[DFT-r2SCAN] Co2FeO4 (cobalt iron oxide) [#166]: lowest plasma frequency ωp along any direction = 0.57 eV, intraband plasma frequency maximised over crystal directions = 0.94 eV, Fermi velocity (RMS average) = 0.69 10⁵ m/s, ρλ product = 53.4 10⁻¹⁶ Ω m², ρλ along the best axis = 41.2 10⁻¹⁶ Ω m², ρλ along the worst axis = 130.5 10⁻¹⁶ Ω m²